DFT results

Crystal; Space group; Theory; Remark; E_f [eV per atom]; experimental value
Cd1 Mg1 S7 Zn5; Cm; MACE-MPA-0 (machine-learned potential); -; -0.87; -
Li2 O4 W1; Fd3̄m; r²SCAN; -; -2.42; Li2 O4 W1 (R-3): formation enthalpy = -1603 kJ/mol
Ag3 In1; I4/mmm; AM05; -; -0.06; -
Cu1 Ga1 Sn1; F4̄3m; GGA-PBEsol; -; -0.05; -
Ga2SeSTe; Cc; WC; doubtful: it includes the strain energy of another functional's geometry; -0.50; -
Cu1 Mo2 Ru1; Cmmm; GAM; -; 0.23; -
In2 Mg6 Ru1; P6̄2m; MS1; -; -0.09; -
ordered InP₀.₂₅Sb₀.₇₅; P3m1; HSE06; -; -0.20; -
Si6 Ti2 V1; C222; HSE06; doubtful: it includes the strain energy of another functional's geometry; -0.55; -
Pd5ZnP; P4/mmm; PET-OMat-S (machine-learned potential); -; -0.50; -
Cd3Be2SeTe4; I-4m2; PET-OMat-S+D3(BJ) (machine-learned potential); -; -0.32; -
Cu4 Mg1 Sc1; F4̄3m; GGA-PBEsol; -; -0.23; -
CdHg3STe3; Amm2; rSCAN; doubtful: it includes the strain energy of another functional's geometry; -0.28; -
Ag2 La1 Pd1; R3m; optB88-vdW; -; -0.42; -
Lu2 O5 Zr1; C2/c; r²SCAN; -; -3.77; -
MgTi4AlC2; P-6m2; r²SCAN; -; -0.70; -
PtRh4Au4; I4/mmm; PET-OMat-S (machine-learned potential); -; 0.15; -
A15 V₃Sn; -; HSE06; -; -0.15; formation enthalpy = -66.9 kJ/mol, or -0.173 eV/atom (cubic, 298 K)
Ge1 Nb2 Si1 Ta2; P4mm; LDA; -; -0.41; -
GaAu2Sb; R-3m; LAK; doubtful: it includes the strain energy of another functional's geometry; 0.03; -
CuSc2AsS2; I-4m2; r²SCAN+D3(BJ)+SOC; -; -1.29; -
ordered BaS₀.₂Se₀.₈; Immm; GGA-PBEsol; -; -2.07; -
Mo4AlC2As; P-6m2; GGA-PBEsol; -; -0.17; -
Au1 La1 O2; P2₁/m; r²SCAN; -; -2.37; -